Computed values

r²SCAN ΔSCF on r²SCAN+rVV10 geometries gives a surface Si atom (bonded to 4 O, and to N of the adsorbate; 3.1 Å below the adsorbate-free surface's top heavy atom) beside intact adsorbed BuNH2 on amorphous SiO2 with 4.1 F per nm² (coverage 0.69 per nm²) (remark: its lab check passed, but had no case like this; one small patch, and a learned potential made the glass; the surface is metastable, as it has a lower form) a Si 2p3/2 BE (vs. E_vac of the adsorbate-free surface, one-point calibration to experiment) of 109.30 eV, a Si 2p3/2 BE shift from the substrate signal of -0.21 eV, a Si 2p3/2 initial-state shift vs. the substrate line of 0.08 eV and a final-state contribution to the Si 2p3/2 core-level shift relative to the substrate peak of -0.29 eV.
r²SCAN ΔSCF on r²SCAN+rVV10 geometries gives a surface Si atom (bonded to 3 Si, and to Ru of the adsorbate; 3.2 Å below the adsorbate-free surface's top heavy atom) beside reacted RuO4 (split into ORu (on Si) and 3 × O (on Si)) on NH2/H-terminated Si(100)-(2×1) (one of each per dimer, all NH2 on the same side of the dimer row) (coverage 0.85 × 10¹⁴ cm⁻²) (remark: its lab check passed, but had no case like this; other products may be lower) a Si 2p3/2 BE (vs. E_vac of the adsorbate-free surface, one-point calibration to experiment) of 102.79 eV, a Si 2p3/2 BE shift from the substrate signal of -0.46 eV, a Si 2p3/2 initial-state shift vs. the substrate line of -0.38 eV and a final-state contribution to the Si 2p3/2 core-level shift relative to the substrate peak of -0.08 eV.